Simulation summary

interstitial F at the Si-terminated NiSi$_{2}$(111)/Ta-terminated WC-type TaN(0001) coincidence interface (minimum-energy interstitial site, 1 solute atom/0.88 nm², supercell matching 7:12 surface cells, rotation θ = 10.9°, ε(TaN) = -1%, -1%) was studied in r2SCAN (remark: not checked against measurements; an idealized interface, with no sites tried inside the TaN), where its E$_{seg}$ relative to a bulk NiSi$_{2}$ interstitial site (negative = bound) equals -1.90 eV.

interstitial H at the Si-terminated NiSi$_{2}$(111)/N-terminated TiN(111) coincidence interface (one solute per 0.88 nm² of interface, lattice-matched at 7:12 surface cells with a 10.9° twist, mismatch strain of -2.8% and -2.8% taken up by TiN) was studied in r2SCAN (remark: not checked against measurements; an idealized interface, with no sites tried inside the TiN), where its minimum segregation energy over all sites, referenced to an interstitial site in bulk NiSi$_{2}$ (negative = attractive) equals -1.77 eV.